Computed values

We ran SevenNet-0 (machine-learned potential) on a neutral V_{Cr} center in Cr2CaB6 (Immm) (27-site supercell, all Δμ = 0 relative to the elemental phases) and found that its formation energy is 3.0 eV.
When a neutral V_{Ag} center (site 1 of 2) in CuAg2SiS4 (I-4) (32-site supercell, all Δμ = 0 relative to the elemental phases) is calculated with DFT-r2SCAN, the formation energy is 1.1 eV.